* hexagonal KWO<sub>3</sub> (10-11) surface (#194): r²SCAN surface energy 0.69 J/m^2
* ThMnCu4 (F-43m), (111) surface: r²SCAN surface energy 1.53 J/m^2
* cubic Sc<sub>5</sub>Se<sub>6</sub>S<sub>2</sub> (2 1 1) surface (#212): r²SCAN+rVV10 surface energy 0.58 J/m^2
* trigonal PbS<sub>2</sub> (01-11) surface (#164): r²SCAN+rVV10 surface energy 0.25 J/m^2
* tetragonal Pd<sub>7</sub>GaAs<sub>2</sub> (0 0 1) surface (#139): r²SCAN surface energy 0.91 J/m^2
* tetragonal Cu<sub>2</sub>VO<sub>4</sub> (1 0 2) surface (#141): r²SCAN (remark: perhaps lowered by a distortion) surface energy 0.69 J/m^2
* orthorhombic Zn<sub>3</sub>BeTe<sub>4</sub> (1 2 0) surface (#31): r²SCAN+rVV10 surface energy 0.43 J/m^2
* tetragonal CsAg<sub>5</sub>Se<sub>3</sub> (1 0 1) surface (#136): r²SCAN (remark: perhaps lowered by a distortion) surface energy 0.40 J/m^2
* orthorhombic Lu<sub>2</sub>RuAl (1 1 1) surface (#38): r²SCAN surface energy 1.28 J/m^2
* cubic Ca<sub>2</sub>Pt<sub>2</sub>O<sub>7</sub> (1 1 0) surface (#227): r²SCAN surface energy 1.58 J/m^2
* orthorhombic NbTcO<sub>4</sub> (1 1 1) surface (#60): r²SCAN surface energy 1.39 J/m^2
* hexagonal Ni<sub>6</sub>GeP<sub>2</sub> (20-21) surface (#189), ISPIN = 1: r²SCAN surface energy 1.35 J/m^2
* monoclinic CuP<sub>2</sub>O<sub>6</sub> (1 0 0) surface (#15): r²SCAN+U+rVV10 surface energy 0.86 J/m^2
* cubic Sc<sub>6</sub>UN<sub>8</sub> (1 0 0) surface (#225): r²SCAN surface energy 1.01 J/m^2
* orthorhombic InAlN<sub>2</sub> (1 2 0) surface (#33): r²SCAN+rVV10 surface energy 2.08 J/m^2
* tetragonal AgInS<sub>2</sub> (0 0 1) surface (#115): r²SCAN+rVV10 (remark: may be polar) surface energy 1.23 J/m^2
* monoclinic LiBiO<sub>2</sub>(OH)<sub>2</sub> (1 0 0) surface (#14): r²SCAN+D4 surface energy 0.63 J/m^2
* tetragonal Ba<sub>4</sub>As<sub>2</sub>Te (1 0 0) surface (#122): r²SCAN surface energy 0.52 J/m^2
* Hf3GeO8 (P-43m), (100) surface: r²SCAN surface energy 1.65 J/m^2
* rhombohedral C<sub>53</sub>O (11-20) surface (#160): r²SCAN surface energy 3.84 J/m^2
* tetragonal Li<sub>2</sub>In<sub>4</sub>GaAlSb<sub>4</sub>Te<sub>4</sub> (0 0 1) surface (#111): r²SCAN+rVV10 surface energy 0.39 J/m^2
* hexagonal ThRuAlH<sub>2</sub> (0001) surface (#194): r²SCAN surface energy 1.38 J/m^2
* orthorhombic Be<sub>3</sub>ZnGa<sub>4</sub>As<sub>4</sub>Te<sub>4</sub> (1 1 0) surface (#17): r²SCAN surface energy 0.50 J/m^2
* trigonal Ta<sub>6</sub>CN<sub>2</sub> (10-11) surface (#149): GGA-PBEsol surface energy 3.25 J/m^2